DFT results

amorphous InZnO_x (In/Zn = 1/1), O atom (bonded to 3 In; 1.60 Å from the defect) at an O vacancy holding two H (charge +2; as one H on metal and a hydroxyl; the missing O was bonded to 2 In and 1 Zn; nearest metals Zn at 1.9 Å, In at 2.0 Å, In at 2.3 Å, In at 3.2 Å and In at 3.4 Å); DFT (r2SCAN) (remark: not checked against measurements; a learned potential made the glass; without the cell's charged background, about 0.2 eV higher per unit of positive charge; with the core hole its sign may differ); initial-state O 1s core-level binding energy shift relative to the O average in the defect-free film: 0.14 eV; initial-state contribution to the O 1s binding energy shift, referenced to the same atom with no defect present: 0.48 eV
amorphous InGaZnO4, O atom (bonded to 3 In and 1 Ga; 2.62 Å from the defect) at an O vacancy (charge 0; the missing O was bonded to 2 In and 1 Zn; nearest metals Zn at 1.7 Å, In at 1.8 Å, In at 2.2 Å, Zn at 2.7 Å and Zn at 3.1 Å); DFT (r2SCAN) (remark: not checked against measurements; a learned potential made the glass; with the core hole its sign may differ); initial-state O 1s core-level binding energy shift relative to the O average in the defect-free film: 0.28 eV; initial-state contribution to the O 1s binding energy shift, referenced to the same atom with no defect present: 0.22 eV
am-In2O3, O atom (bonded to 3 In; 2.75 Å from the defect) at an O vacancy holding two H (charge 0; as two H on metals; the missing O was bonded to 4 In; nearest metals In at 1.8 Å, In at 2.4 Å, In at 2.5 Å, In at 3.1 Å and In at 3.7 Å); DFT (r2SCAN) (remark: not checked against measurements; a learned potential made the glass; with the core hole its sign may differ); initial-state O 1s core-level binding energy shift relative to the O average in the defect-free film: -0.58 eV; initial-state contribution to the O 1s binding energy shift, referenced to the same atom with no defect present: -0.29 eV
a-In–Ga–Zn–O with cation ratio In:Ga:Zn = 1:4:1, O atom (bonded to 1 Ga and 2 Zn; 3.67 Å from the defect) at interstitial H (charge +1; as a hydroxyl; nearest metals Ga at 2.5 Å, In at 2.7 Å, Ga at 2.8 Å, In at 3.1 Å and Ga at 3.2 Å); DFT (r2SCAN) (remark: not checked against measurements; a learned potential made the glass; without the cell's charged background, about 0.2 eV higher per unit of positive charge; with the core hole its sign may differ); initial-state O 1s core-level binding energy shift relative to the O average in the defect-free film: 0.07 eV; initial-state contribution to the O 1s binding energy shift, referenced to the same atom with no defect present: 0.20 eV
amorphous In-Ga-Zn oxide (In:Ga:Zn = 1:3:6), O atom (bonded to 1 Ga and 3 Zn; 3.28 Å from the defect) at interstitial H (charge -1; as a hydroxyl; nearest metals Zn at 2.4 Å, Zn at 2.5 Å, Ga at 2.8 Å, Ga at 2.9 Å and Zn at 2.9 Å); DFT (r2SCAN) (remark: not checked against measurements; a learned potential made the glass; it may ionize in a larger cell; metals trap two of the electrons, and in HSE06 such forms are almost never as stable as charge +1; without the cell's charged background, about 0.2 eV higher per unit of positive charge; with the core hole its sign may differ); initial-state O 1s core-level binding energy shift relative to the O average in the defect-free film: -0.20 eV; initial-state contribution to the O 1s binding energy shift, referenced to the same atom with no defect present: -0.29 eV
a-In–Ga–Zn–O with cation ratio In:Ga:Zn = 1:1:4, O atom (bonded to 1 In and 3 Zn; 3.16 Å from the defect) at an O vacancy holding two H (charge +2; as one H on metal and a hydroxyl; the missing O was bonded to 1 Ga and 2 Zn; nearest metals Ga at 1.8 Å, Zn at 1.9 Å, Zn at 2.9 Å, Ga at 3.3 Å and Zn at 3.4 Å); DFT (r2SCAN) (remark: not checked against measurements; a learned potential made the glass; without the cell's charged background, about 0.2 eV higher per unit of positive charge; with the core hole its sign may differ); initial-state O 1s core-level binding energy shift relative to the O average in the defect-free film: 0.13 eV; initial-state contribution to the O 1s binding energy shift, referenced to the same atom with no defect present: 0.36 eV
amorphous In-Ga-Zn oxide (In:Ga:Zn = 3:1:2), O atom (bonded to 2 In, 1 Ga and 1 Zn; 3.38 Å from the defect) at interstitial H (charge -1; as H on metal; nearest metals Ga at 1.8 Å, In at 1.8 Å, Zn at 2.9 Å, In at 3.0 Å and In at 3.3 Å); DFT (r2SCAN) (remark: not checked against measurements; a learned potential made the glass; usually not the lowest form at this charge; without the cell's charged background, about 0.2 eV higher per unit of positive charge; with the core hole its sign may differ); initial-state O 1s core-level binding energy shift relative to the O average in the defect-free film: 0.17 eV; initial-state contribution to the O 1s binding energy shift, referenced to the same atom with no defect present: -0.29 eV
amorphous InGaO_x (In/Ga = 1/1), O atom (bonded to 2 In and 1 Ga; 3.12 Å from the defect) at interstitial H (charge -1; as H on metal; nearest metals Ga at 1.6 Å, Ga at 2.0 Å, Ga at 2.8 Å, In at 3.2 Å and In at 3.2 Å); DFT (r2SCAN) (remark: not checked against measurements; a learned potential made the glass; usually not the lowest form at this charge; without the cell's charged background, about 0.2 eV higher per unit of positive charge; with the core hole its sign may differ); initial-state O 1s core-level binding energy shift relative to the O average in the defect-free film: -0.42 eV; initial-state contribution to the O 1s binding energy shift, referenced to the same atom with no defect present: 0.03 eV
a-In–Ga–Zn–O with cation ratio In:Ga:Zn = 5:1:6, O atom (bonded to 2 In and 2 Zn; 2.97 Å from the defect) at interstitial H (charge -1; as H on metal; nearest metals In at 1.9 Å, In at 1.9 Å, In at 2.8 Å, Zn at 3.0 Å and Zn at 3.2 Å); DFT (r2SCAN) (remark: not checked against measurements; a learned potential made the glass; usually not the lowest form at this charge; without the cell's charged background, about 0.2 eV higher per unit of positive charge; with the core hole its sign may differ); initial-state O 1s core-level binding energy shift relative to the O average in the defect-free film: 0.04 eV; initial-state contribution to the O 1s binding energy shift, referenced to the same atom with no defect present: -0.27 eV
a-In–Ga–Zn–O with cation ratio In:Ga:Zn = 1:2:1, O atom (bonded to 1 In, 1 Ga and 1 Zn; 3.49 Å from the defect) at interstitial H (charge -1; as a hydroxyl; nearest metals Ga at 2.5 Å, Ga at 2.6 Å, Zn at 2.6 Å, In at 2.8 Å and Ga at 2.8 Å); DFT (r2SCAN) (remark: not checked against measurements; a learned potential made the glass; it may ionize in a larger cell; metals trap two of the electrons, and in HSE06 such forms are almost never as stable as charge +1; without the cell's charged background, about 0.2 eV higher per unit of positive charge; with the core hole its sign may differ); initial-state O 1s core-level binding energy shift relative to the O average in the defect-free film: -0.26 eV; initial-state contribution to the O 1s binding energy shift, referenced to the same atom with no defect present: -0.11 eV
amorphous InGaO_x (In/Ga = 1/5), O atom (bonded to 1 In and 2 Ga; 2.04 Å from the defect) at interstitial H (charge +1; as a hydroxyl; nearest metals In at 2.4 Å, Ga at 2.5 Å, In at 2.6 Å, Ga at 3.0 Å and Ga at 3.4 Å); DFT (r2SCAN) (remark: not checked against measurements; a learned potential made the glass; without the cell's charged background, about 0.2 eV higher per unit of positive charge; with the core hole its sign may differ); initial-state O 1s core-level binding energy shift relative to the O average in the defect-free film: -0.71 eV; initial-state contribution to the O 1s binding energy shift, referenced to the same atom with no defect present: 0.01 eV
amorphous In-Zn oxide (In:Zn = 1:3), O atom (bonded to 4 Zn; 3.44 Å from the defect) at interstitial H (charge +1; as a hydroxyl; nearest metals Zn at 2.2 Å, Zn at 2.3 Å, In at 2.7 Å, In at 2.8 Å and Zn at 2.9 Å); DFT (r2SCAN) (remark: not checked against measurements; a learned potential made the glass; without the cell's charged background, about 0.2 eV higher per unit of positive charge; with the core hole its sign may differ); initial-state O 1s core-level binding energy shift relative to the O average in the defect-free film: 0.24 eV; initial-state contribution to the O 1s binding energy shift, referenced to the same atom with no defect present: 0.13 eV